DFT-r2SCAN predicts that a neutral antimony-on-hafnium antisite (Sb_Hf) in Hf1 La3 Sb5 (P63/mcm) (periodic cell with 36 atoms) has an average nearest-neighbor outward relaxation at the defect site of 0.070 angstrom and a maximum host-atom displacement of 0.137 angstrom. DFT-r2SCAN gives a neutral titanium vacancy defect (Vac_Ti) (site 4 of 4) in Ge1 Sb7 Ti4 (Pm) (periodic cell with 24 atoms) an average nearest-neighbor outward relaxation at the defect site of -0.006 angstrom and a maximum host-atom displacement of 0.129 angstrom. DFT-r2SCAN gives a neutral N vacancy in Ca9In3N2 (P-3m1) (28-atom cell) an average nearest-neighbor outward relaxation at the defect site of 0.153 angstrom and a maximum host-atom displacement of 0.191 angstrom. DFT-r2SCAN gives a neutral N vacancy (site 4 of 4) in Sc2InN3 (Pmmm) (48-atom cell) an average nearest-neighbor outward relaxation at the defect site of 0.096 angstrom and a maximum host-atom displacement of 0.103 angstrom.